{"formula": "W₂Se₃Te", "sg": "C2/m", "case": "2D sheet, 1 monolayer", "xc": "PET-MAD-S 1.6+D3(BJ) (machine-learned potential)", "energy of cleavage [J/m^2]": 0.43}
{"formula": "δ-GaSe", "case": "2D sheet, 3 monolayers", "xc": "PET-OMat-S+D3(BJ) (machine-learned potential)", "energy of cleavage [J/m^2]": 0.30}
{"formula": "α-SnSe", "case": "2D sheet, 3 monolayers", "xc": "rev-vdW-DF2", "remark": "doubtful", "energy of cleavage [J/m^2]": 0.47}
{"formula": "MoSeTe", "sg": "R3m", "case": "2D sheet, 1 monolayer", "xc": "SevenNet-0+D3(BJ) (machine-learned potential)", "energy of cleavage [J/m^2]": 0.55}